{"compound": "K2BaThS4", "space_group": "P2/m", "system": "Br substituting for S (next to 2 Ba, 3 K and 1 Th), 1 in 16", "method": "DFT (PBEsol)", "remark": "doubtful: the moment doesn't fit the electron count, so bands are partly filled on this k-mesh", "calculated widest gap near the Fermi level [eV]": 2.339, "calculated gap between filled and empty levels [eV]": 0.000}
{"compound": "Au4Ga2Y3(001) surface", "space_group": "#12", "system": "7.7-Å-thick slab", "method": "DFT (PBEsol)", "work function [eV]": 4.0}
{"compound": "ZrTiSeTe3", "space_group": "Pm", "system": "Fe substituting for Ti, 25% Fe", "method": "hybrid DFT (HSE06)", "net spin moment of the cell [μB]": 4.948, "largest spin moment on one atom [μB]": 3.818}
{"compound": "Ag3Au5Ca2In4Mg2", "space_group": "#8", "method": "DFT (PBEsol)", "density [g/cm³]": 9.933, "mean distance to the nearest neighbour [Å]": 2.801, "lattice constant a [Å]": 16.62, "lattice constant b [Å]": 4.739, "lattice constant c [Å]": 8.213, "β of the conventional cell [°]": 101.4}
{"compound": "Ti3Se4STe", "space_group": "Cm", "method": "BEEF-vdW", "energy of formation [eV per atom]": -1.1}
{"compound": "pyrite-type O2Pb(001) surface", "space_group": "#205", "system": "8.1-Å-thick slab", "method": "r²SCAN+rVV10", "electron affinity [eV]": 7.1}
{"compound": "Al4GaInSSe5", "space_group": "#8", "method": "mBJ", "hole mass (harmonic mean over directions) [m_e]": 0.575}
{"compound": "GaNi2Y", "system": "slab cut parallel to the (11-20) plane, with a thickness of about 12 Å, orientation given in the ordered crystal's own axes", "method": "MVS", "work function [eV]": 4.2}
{"compound": "IrRhTi2(001) surface", "space_group": "#63", "system": "4.3-Å-thick slab", "method": "BEEF-vdW", "work function [eV]": 4.5}
{"compound": "MnPbTeO6", "space_group": "P312", "method": "DFT (PBEsol)", "remark": "not the ground state; doubtful", "hole mass (harmonic mean over directions) [m_e]": 2.063}
{"compound": "Be3Nb", "space_group": "#166", "system": "hafnium substitutional on niobium (16-fold site), sublattice concentration 1/12", "method": "DFT (r2SCAN)", "remark": "doubtful: the average over energy may be far from the value at the Fermi level itself, and can even change the other way", "density of states within about 0.4 eV of the Fermi level [states/eV per atom]": 0.302}
{"compound": "Sc2S3", "space_group": "C2/c", "method": "hybrid DFT (HSE06)", "calculated smallest direct gap [eV]": 2.106, "measured": "Sc2S3 (Fddd): band gap = 2.78 eV"}
{"compound": "Bi2S2Se", "system": "bromine substitutional on selenium in a sheet, sublattice concentration 1/7", "method": "hybrid DFT (HSE06)", "calculated widest gap near the Fermi level [eV]": 1.566, "calculated gap between filled and empty levels [eV]": 0.000}
{"compound": "BiSe2Ti(11-20) surface", "space_group": "#187", "system": "3.5-Å-thick slab", "method": "hybrid DFT (HSE06)", "remark": "doubtful", "work function [eV]": 5.0}
{"compound": "ordered Hf0.75Ti0.25S2", "space_group": "#166", "method": "TASK", "mean electron mass [electron masses]": 0.67}
{"compound": "AuBa2P", "space_group": "#225", "method": "hybrid DFT (HSE06)", "calculated smallest direct gap [eV]": 1.312, "hole mass (harmonic mean over directions) [m_e]": 0.247}
{"compound": "Cd2ZnS2Te", "space_group": "Imm2", "system": "(010) surface, 8.4 Å film", "method": "hybrid DFT (HSE06)", "calculated band gap [eV]": 1.8}
{"compound": "CoCr16Ni", "space_group": "#12", "method": "DFT (PBEsol)", "density of states within about 0.4 eV of the Fermi level [states/eV per atom]": 1.126, "spin polarisation near the Fermi level [%]": 2.12, "largest spin moment on one atom [μB]": 1.170, "energy of mixing from Cr8Co and Cr8Ni in the I4/mmm structure [meV/atom]": 1.454}
{"compound": "CuGa2Pd3", "space_group": "#123", "system": "gold substitutional on copper, sublattice concentration 1/4", "method": "r²SCAN+rVV10", "substitution energy [eV]": 0.2}
{"compound": "HfGe2", "space_group": "P6222", "system": "(0001) surface, 7.0 Å film", "method": "DFT (r2SCAN)", "work function [eV]": 3.8}
{"compound": "Cu5Pd", "space_group": "#65", "method": "DFT (r2SCAN)", "lattice constant a [Å]": 3.678, "lattice constant b [Å]": 10.78, "lattice constant c [Å]": 3.654, "density [g/cm³]": 9.727, "mean distance to the nearest neighbour [Å]": 2.533, "shortest distance between two atoms [Å]": 2.504}
{"compound": "ZrVSe4", "space_group": "P2/m", "method": "HSE06+D3(BJ)", "net moment [μB per atom]": 0.2}
{"compound": "Au6MgNi", "space_group": "#123", "system": "neutral antisite magnesium on the gold sublattice (site 1 of 2), supercell size: 32 atoms, reference: pure elements", "method": "PET-OMat-S (machine-learned potential)", "defect formation energy [eV]": -1.0}
{"compound": "AgInS4Zn2", "space_group": "#121", "method": "DD-r²SCANH", "calculated widest gap near the Fermi level [eV]": 2.587, "calculated gap between filled and empty levels [eV]": 2.587, "measured": "Ag0.5In0.5ZnS2 (alloy): optical gap = 1.95 eV (solid solution of ZnS and AgInS2)"}
{"compound": "Be2ZnCd2SSe4", "space_group": "Cm", "method": "PET-OMat-S (machine-learned potential)", "transverse speed of sound in a polycrystal [km/s]": 2.362, "elastic Debye temperature [K]": 278.4}
{"compound": "zincblende ClLi(110) surface", "system": "3.8-Å-thick slab", "method": "hybrid DFT (HSE06)", "electron affinity [eV]": 1.5}
{"compound": "BaMgZn2Ga2", "space_group": "P-3m1", "method": "DFT (r2SCAN)", "density of states within about 0.2 eV of the Fermi level [states/eV per atom]": 0.420}
{"compound": "GeSe3Ti", "space_group": "#148", "system": "2D slab, 1 monolayer", "method": "DFT-LDA", "density of states within about 0.2 eV of the Fermi level [states/eV per atom]": 0.644, "spin polarisation near the Fermi level [%]": 13.04, "largest spin moment on one atom [μB]": 0.090}
{"compound": "Co4Ir(110) surface", "space_group": "#87", "system": "7.9-Å-thick slab", "method": "DFT (r2SCAN)", "mean distance to the nearest neighbour [Å]": 2.449, "distance between the film's outermost nuclei [Å]": 6.926, "shortest distance between two atoms [Å]": 2.413}
{"compound": "Ge2IrMg4Rh(11-20) surface", "space_group": "#187", "system": "10.7-Å-thick slab", "method": "r²SCAN+SOC", "work function [eV]": 4.3}
{"compound": "NbCo3", "system": "(0001) film, about 14 Å thick, with Cu for the outermost Co", "method": "HSEsol", "net moment [μB per atom]": 0.3}
{"compound": "Cl6K4Mn", "space_group": "#229", "system": "neutral manganese monovacancy, cell size N_atoms = 44", "method": "DFT (r2SCAN)", "net spin moment of the cell [μB]": 13, "largest spin moment on one atom [μB]": 4.366}